rhombohedral RbBiF$_6$ in #148 was studied in SevenNet-l3i5 (machine-learned potential), where its formation energy equals -2.3 eV per atom.
Within AM05, Mg6SSe5 in P3m1 is found to have a formation energy of -1.2 eV per atom.
Within r2SCAN, hexagonal PbSi$_2$C$_3$ in #186 is found to have a formation energy of 0.5 eV per atom.
orthorhombic Rb$_2$AgTaS$_4$ in #70 was studied in PET-MAD-S 1.6 (machine-learned potential), where its formation energy equals -1.3 eV per atom.
trigonal TaWC in #156 was studied in PBEsol, where its formation energy equals -0.4 eV per atom.
Y2FeAl3 in R-3m was studied in LDA (remark: doubtful: it includes the strain energy of another functional's geometry), where its formation energy equals -0.4 eV per atom.
trigonal WMo$_3$Se$_3$Te$_5$ in #156 was studied in MACE-MPA-0 (machine-learned potential) (remark: doubtful: it includes the strain energy of another functional's geometry), where its formation energy equals -0.4 eV per atom.
monoclinic WMo$_3$O$_{12}$ in #6 was studied in PBE (remark: doubtful: it includes the strain energy of another functional's geometry), where its formation energy equals -1.9 eV per atom.
Within SevenNet-0 (machine-learned potential), orthorhombic C$_3$Si$_7$ in #44 is found to have a formation energy of 0.2 eV per atom.
Within MACE-MPA-0 (machine-learned potential), orthorhombic Mn$_2$Zn$_2$N in #65 (remark: not the ground state) is found to have a formation energy of -0.1 eV per atom.
LiInSe2 in Pna21 was studied in SevenNet-l3i5+D3(BJ) (machine-learned potential), where its formation energy equals -0.9 eV per atom.
Within PBE+U, orthorhombic BaFeSiO$_4$ in #62 is found to have a formation energy of -2.8 eV per atom.
Within SCAN, tetragonal MoSiC$_2$ in #115 (remark: doubtful: it includes the strain energy of another functional's geometry) is found to have a formation energy of 0.4 eV per atom.
Within optB86b-vdW, TiRu2Ir in P4/mmm (remark: doubtful: it includes the strain energy of another functional's geometry) is found to have a formation energy of -0.1 eV per atom.
InGa2AlAs4 in R3m was studied in PBE, where its formation energy equals -0.3 eV per atom.
Within r2SCAN+rVV10, PbCdS2 in P-6m2 is found to have a formation energy of -0.5 eV per atom.